Computed values

Formula; Space group; Theory; Fermi-level density of states [per eV per atom]
rhombohedral Al7Hf3Pd2; #166; r2SCAN; 0.26
TbCo6Ge6; P6/mmm; r2SCAN; 0.23
cubic GaMnNiPd; #216; r2SCAN; 0.57
orthorhombic NiPt; #63; r2SCAN; 0.99
cubic AlHfMoNb; #216; r2SCAN; 0.10
monoclinic CePb2Rb3Se6; #12; r²SCAN+rVV10; 0.56
Pd3Pt; I4/mmm; r2SCAN; 1.17
HfRu2Zn; P4/mmm; r2SCAN; 0.84
orthorhombic Fe5MnRh6; #65; r2SCAN; 0.56
hexagonal RuTe2Zr6; #189; r2SCAN; 0.67
monoclinic IrLa3Rh2; #12; r2SCAN; 0.34
Sc5HfNi6; Immm; r2SCAN; 0.73
orthorhombic AuCu5Zn7; #44; r2SCAN; 0.25
rhombohedral IrPdRh2; #166; r2SCAN; 1.22
trigonal Ag2Se2Yb; #164; r2SCAN; 0.30
tetragonal In5Mg2Sc; #139; r2SCAN; 0.44
LuZn2; Imma; r2SCAN; 0.44
V2MnB2; Immm; r2SCAN; 0.51
Ni3Pt2; Pm; r2SCAN; 0.70
orthorhombic FeNiPd14; #38; r2SCAN; 0.97
tetragonal Ga2TiZr2; #127; r2SCAN; 0.65
Sc3Zr2Al; Cmmm; r2SCAN; 0.78
monoclinic FeGeHf2; #11; r2SCAN; 0.45
Ba4PdPt3; Pmm2; r2SCAN; 0.083
NiPdPtAl; Pmmm; r2SCAN; 0.55
NbIr3; Pm-3m; r2SCAN; 0.31
tetragonal Ca2Ga4SnZn3; #115; r2SCAN; 0.19
triclinic Cr3Rh3S8; #2; r2SCAN; 0.30
rhombohedral Ag2AlInLa4; #166; r2SCAN; 0.84
Sc6IrAs2; P-62m; r2SCAN; 0.50
La4PtN2; Cmcm; r2SCAN; 0.69
hexagonal BaLaZn4; #191; r2SCAN; 0.96